{"compound": "Ba2LaNdN2", "space_group": "P4mm", "method": "PBEsol", "net magnetization [μB per atom]": 0.50}
{"compound": "B19 TiAu", "space_group": "Pmma, No. 51", "method": "rVV10", "net magnetization [μB per atom]": 0.45}
{"compound": "orthorhombic ZrVN₂", "space_group": "Pmma, No. 51", "method": "PBEsol", "net magnetization [μB per atom]": 0.10}
{"compound": "tetragonal CrFe₂ScN", "space_group": "P4/mmm, No. 123", "method": "HSE06", "net magnetization [μB per atom]": 0.60}
{"compound": "rhombohedral CrGeF₆", "space_group": "R3̄, No. 148", "method": "r2SCAN", "net magnetization [μB per atom]": 0.50}
{"compound": "tetragonal Ir₂MnGa", "space_group": "P4/mmm, No. 123", "system": "keeping the Ir₂ZnGa lattice", "method": "optB86b-vdW", "net magnetization [μB per atom]": 1.04}
{"compound": "tetragonal MnCd₃Se₄", "space_group": "P4̄2m, No. 111", "system": "keeping the MnHg₃Se₄ lattice", "method": "N12", "net magnetization [μB per atom]": 0.00}
{"compound": "cubic ScPdCoGa", "space_group": "F4̄3m, No. 216", "method": "WC", "remark": "not the ground state", "net magnetization [μB per atom]": 0.15}
{"compound": "BaCu2VS4", "space_group": "I222", "method": "HSE06", "net magnetization [μB per atom]": 0.12}
{"compound": "cubic HgNi", "space_group": "Pm3̄m, No. 221", "system": "keeping the AuNi lattice", "method": "PBEsol", "net magnetization [μB per atom]": 0.00}
{"compound": "tetragonal Sc₂CoIn", "space_group": "P4/mmm, No. 123", "system": "-1.5% biaxial (100) strain at constant perpendicular cell length", "method": "r2SCAN", "net magnetization [μB per atom]": 0.24}
{"compound": "tetragonal SmIr₂Si₂", "space_group": "I4/mmm, No. 139", "method": "LDA+U", "net magnetization [μB per atom]": 1.19}
{"compound": "L21 MnPd₂In", "method": "r2SCAN", "net magnetization [μB per atom]": 1.11}
{"compound": "tetragonal Au₄Cr", "space_group": "I4/m, No. 87", "method": "OFR2", "remark": "not the ground state", "net magnetization [μB per atom]": 0.78}
{"compound": "orthorhombic FeVO₄", "space_group": "F222, No. 22", "method": "PBEsol", "net magnetization [μB per atom]": 0.00}
{"compound": "triclinic TiAuCl₆", "space_group": "P1̄, No. 2", "system": "keeping the ZrAuCl₆ lattice", "method": "r2SCAN", "net magnetization [μB per atom]": 0.12}
{"compound": "tetragonal Mg₃Sc₄Rh", "space_group": "P4/mmm, No. 123", "method": "r2SCAN", "remark": "doubtful", "net magnetization [μB per atom]": 0.04}
{"compound": "MnIr2", "space_group": "Cmmm", "system": "+2.4% uniaxial strain along [010]", "method": "PBEsol", "net magnetization [μB per atom]": 0.74}
{"compound": "monoclinic TiVMoSnS₈", "space_group": "P2/m, No. 10", "method": "LDA", "net magnetization [μB per atom]": 0.09}
{"compound": "orthorhombic Nb₂Co", "space_group": "Fmmm, No. 69", "method": "optB88-vdW", "net magnetization [μB per atom]": 0.05}
{"compound": "MnZn2CoSe4", "space_group": "P-42m", "system": "+0.75% uniaxial strain along [001]", "method": "r2SCAN", "net magnetization [μB per atom]": 1.00}
{"compound": "orthorhombic WMoIrCo", "space_group": "Pmmm, No. 47", "system": "keeping the WMoIrPt lattice", "method": "r2SCAN+rVV10", "net magnetization [μB per atom]": 0.15}
{"compound": "Cs2MnF5", "space_group": "P4/mmm", "method": "PBEsol+U", "net magnetization [μB per atom]": 0.00}
{"compound": "hexagonal YNi₃Zn₂", "space_group": "P6/mmm, No. 191", "system": "keeping the YNi₃Cu₂ lattice", "method": "LDA", "net magnetization [μB per atom]": 0.00}
{"compound": "tetragonal HfVO₄", "space_group": "I4₁md, No. 109", "method": "OFR2", "net magnetization [μB per atom]": 0.17}
{"compound": "L10 IrMn", "space_group": "P4/mmm", "system": "+0.75% uniaxial strain along [001]", "method": "PBEsol+SOC", "net magnetization [μB per atom]": 0.00}
{"compound": "orthorhombic Eu₂AgMg", "space_group": "Amm2, No. 38", "method": "PBEsol", "net magnetization [μB per atom]": 3.68}
{"compound": "FeAu2Rh", "space_group": "I-4m2", "system": "at 4 GPa", "method": "WC", "net magnetization [μB per atom]": 0.98}
{"compound": "monoclinic Mn₂VO₄", "space_group": "C2/m, No. 12", "method": "r2SCAN", "remark": "not the ground state", "net magnetization [μB per atom]": 1.57}
{"compound": "tetragonal NiZn₂Si", "space_group": "I4/mmm, No. 139", "system": "keeping the NiCu₂Si lattice", "method": "BLYP", "net magnetization [μB per atom]": 0.00}
{"compound": "monoclinic CoC₂N₂S₂", "space_group": "C2/m, No. 12", "system": "at 2 GPa", "method": "revTPSS", "net magnetization [μB per atom]": 0.30}
{"compound": "tetragonal FeCo₂Sb", "space_group": "I4/mmm, No. 139", "system": "-1% (001) biaxial strain", "method": "PBEsol", "net magnetization [μB per atom]": 1.11}